Computed values

## Si(001)-(2×1):H at an in-plane strain of −3.0%, reaction SiH4(g) + H* → SiH3* + H2(g) (exchange with a surface group; the molecule's Si atom gives one of its own H atoms to the leaving group, and takes the surface's) at a surface Si atom, 2.22 nm² cell
rev-vdW-DF2//r2SCAN+rVV10 results
remark: not checked against measurements
activation barrier (from the adsorbed state): 2.24 eV
transition-state energy (relative to the separated reactants): 2.10 eV
reverse barrier (from the adsorbed products): 2.34 eV
overall barrier (largest rise from any state to a later one, desorption included): 2.24 eV

## amorphous SiO2 surface bearing 4.1 OH groups per nm², reaction O-H* + PCl3 → O-PCl2* + HCl, 1.45 nm² cell
ωB97M-V//r2SCAN+rVV10 results
remark: r2SCAN+rVV10 missed its lab check on barriers; one patch of a glass that a learned potential made; the slab has a lower form
activation barrier (from the adsorbed state): 1.61 eV
transition-state energy (relative to the separated reactants): 0.94 eV

## β-Si3N4(0001) with 6.0 OH and 6.0 NH per nm², reaction O-H* + SiMe3(NMe2) → O-SiMe3* + HNMe2 (first ligand exchange), 1.50 nm² cell
rev-vdW-DF2//r2SCAN+rVV10 results
remark: r2SCAN+rVV10 missed its lab check on barriers
activation barrier (from the adsorbed state): 0.70 eV
transition-state energy (relative to the separated reactants): -0.21 eV
reverse barrier (from the adsorbed products): 1.53 eV
overall barrier (largest rise from any state to a later one, desorption included): 0.90 eV

## Si(001)-(2×1):Cl surface, apart from the reacting sites, reaction Cl* + H* → HCl(g) (recombinative desorption) at the two atoms of one dimer (Si-Cl and Ge-H), 2.36 nm² cell
RPBE//r2SCAN+rVV10 results
remark: r2SCAN+rVV10 missed its lab check on barriers
activation barrier: 1.89 eV
reverse barrier (from the adsorbed products): 0.15 eV
overall barrier (largest rise from any state to a later one, desorption included): 1.89 eV